First-principles data

formula & symmetry & theory & result \\
\hline
MnPt$_6$Au & P4/mmm & r2SCAN & states at the Fermi level 0.82 per eV per atom \\
CsSiB$_3$O$_7$ & Pna2$_1$ & r2SCAN+SOC & valence spin splitting 0.00 meV; conduction spin splitting 0.00 meV \\
Sc$_2$(TeO$_3$)$_3$ (scandium(III) tellurite) & P6$_3$/m & r2SCAN shifted to the HSE06 gap & onset of direct absorption at 1 per μm 5.43 eV; calculated onset above band gap 0.23 eV; onset of direct absorption at 10 per μm 5.76 eV; direct absorption at 589 nm 0.00 per μm; efficiency of an ideal solar cell 0.5 μm thick by direct absorption 0.0 % \\
LiBS3 & Pnma & HSE06 & calculated least direct gap 2.49 eV; calculated band gap with spin-orbit coupling 2.35 eV \\
BaIn$_6$Bi$_4$ & P$\bar{6}$m2 & r2SCAN+rVV10 & unscreened plasma energy of free electrons 2.25 eV; least unscreened plasma energy over polarisations 2.15 eV; lowest plasmon 10.76 eV; plasmonic quality −ε1/ε2 at 633 nm 0.18; sunlight absorbed by an opaque piece 35 %; daylight through a 10 nm film 14 % \\
SrAgVO$_4$ & P2$_1$/m & r2SCAN & electron density of states mass 1.4 m_e; effective density of conduction states at 300 K 4e+19 per cm³; distance to the next conduction band 0.25 eV; hole mass 3.5 m_e; hole density of states mass 4.9 m_e; effective density of valence states at 300 K 2.8e+20 per cm³ \\
LiTl$_4$Np$_3$Te$_8$ & R$\bar{3}$m & r2SCAN+rVV10 & magnetisation 0.22 T; spin polarisation at Fermi level 81 % \\
BaSr2Ag2 & P4/mbm & r2SCAN & mean Bader basin volume (Ba) 42.5 Å³; mean Bader basin volume (Sr) 25.8 Å³; mean Bader basin volume (Ag) 43.3 Å³ \\
D022 VNi$_3$ & I4/mmm & r2SCAN & states at the Fermi level 0.55 per eV per atom \\
CuAuAl$_2$Te$_4$ & I$\bar{4}$ & r2SCAN+rVV10 & elastic constant (C16) 0.2 GPa \\
TlCrSnCl6 & P312 & HSE06 & calculated least direct gap 2.57 eV; calculated band gap with spin-orbit coupling 2.49 eV \\
Y$_3$Rh$_4$In & P4/mmm & r2SCAN & resistivity times mean free path along worst axis 23.3 ×10⁻¹⁶ Ω m² \\
CoGa$_2$O$_4$ (cobalt gallate) & P4$_1$22 & r2SCAN+U & electron density of states mass 0.29 m_e; effective density of conduction states at 300 K 3.9e+18 per cm³; distance to the next conduction band of its spin 1.10 eV; hole mass 16 m_e; hole density of states mass 9.3 m_e; effective density of valence states at 300 K 7.2e+20 per cm³ \\
La$_2$RuZnC & P4/mmm & r2SCAN & mean Bader basin volume (La) 23.1 Å³; mean Bader basin volume (Ru) 25.0 Å³; mean Bader basin volume (Zn) 27.2 Å³; mean Bader basin volume (C) 12.6 Å³ \\
CoMo$_2$Sb$_2$O$_{10}$ & C2/c & r2SCAN+U & energy above hull 80 meV/atom; density 5.40 g/cm³; formation energy with spin-orbit coupling -1.716 eV/atom \\
RhCu$_3$ & C2/m & r2SCAN & field gradient Vzz (Rh) 2.93 ×10²¹ V/m²; field gradient's asymmetry (Rh) 0.67 \\